r²SCAN ΔSCF on r²SCAN+rVV10 geometries gives a C atom (in C11H24HfN3, which has no bond to the surface; bonded to H, 2 C and Hf; one of 5 alike) of reacted HfCp(NMe2)3 (turned into C11H24HfN3 (with H from the slab, with no bond to the surface)) on Ru(0001) with one fcc-bound H atom per top-layer Ru atom (θ = 0.99 nm⁻²) (remark: its lab check passed, but had no case like this; other products may be lower; the hole is probably overscreened in this small cell; a charge-transfer final state, so the main line may lie higher) a core-level C 1s binding energy (from the Fermi level, calibrated to one measured line) of 285.76 eV. r²SCAN ΔSCF on r²SCAN+rVV10 geometries gives a C atom (bonded to 2 F and 2 C; one of 4 alike) of intact adsorbed octafluorocyclobutane on bare m-HfO2(-111) surface (θ = 0.76 nm⁻²) (remark: its lab check passed, but had no case like this) a core-level C 1s binding energy (from the vacuum level of the adsorbate-free surface, calibrated to one measured line) of 296.77 eV. HSE06 ΔSCF on r²SCAN+rVV10 geometries gives a C atom (bonded to 3 H and O; one of 4 alike) of intact adsorbed Ti(OMe)4 on amorphous Al2O3 surface at a coverage of 7.2 OH per nm² (θ = 0.90 nm⁻²) (remark: its lab check passed, but had no case like this; one small patch, and a learned potential made the glass; the surface is metastable, as it has a lower form) a core-level C 1s binding energy (from the vacuum level of the adsorbate-free surface, calibrated to one measured line) of 291.90 eV. RPBE ΔSCF on r²SCAN+rVV10 geometries predicts that a C atom (bonded to 3 H and Ga; C-Ga 2.00 Å) of intact adsorbed GaMe3 on bare Ir(111) slab (θ = 0.98 nm⁻²) (remark: its lab check passed, but had no case like this; at best metastable, as a reacted form is lower) has a core-level C 1s binding energy (from the Fermi level, calibrated to one measured line) of 283.22 eV. HSE06 ΔSCF on r²SCAN+rVV10 geometries gives a C atom (in C3H6O2; bonded to 2 H and 2 C) of reacted EtCOOH (turned into C4H9O2 (with CH3 from the slab, on Si)) on α-cristobalite SiO2(101) surface with 2.4 OSi(CH3)3 and 2.4 OH groups per nm² (θ = 0.61 nm⁻²) (remark: its lab check passed, but had no case like this; one of several forms of this termination; other products may be lower) a core-level C 1s binding energy (from the vacuum level of the adsorbate-free surface, calibrated to one measured line) of 289.44 eV. r²SCAN ΔSCF on r²SCAN+rVV10 geometries predicts that a C atom (in C8H13Pt; bonded to 3 H and Pt, and to W of the surface) of reacted Pt(MeCp)Me3 (split into C8H13Pt (on W) and CH3 (on W)) on bare W(110) slab (θ = 0.88 nm⁻²) (remark: its lab check passed, but had no case like this; other products may be lower) has a core-level C 1s binding energy (from the Fermi level, calibrated to one measured line) of 283.87 eV.